Simulation summary

(131) BaSr5Te6 surface (C2/m, no. 12), BaSr5Te6 termination above BaSr5Te6 / r2SCAN+rVV10 / theoretical band gap at the surface 2.04 eV
(112) AuGePd5 surface (P4/mmm, no. 123), 2 Pd termination above PdAuGe / r2SCAN meta-GGA / directionally averaged tensile surface stress 2.1 N/m
CdMg2S2Se (Cmc21, no. 36), Cd monovacancy, in the growth limit that most favours this defect / r2SCAN+rVV10 with HSE06 band edges / ΔEf(q = -2) with the Fermi energy at the VBM 5.77 eV
Cu2Ga2Se3S (C2), (11-1) surface, ending in CuGaSeS over Cu, from the bulk band edges / HSE06 hybrid DFT / E_vac − E_CBM 4.16 eV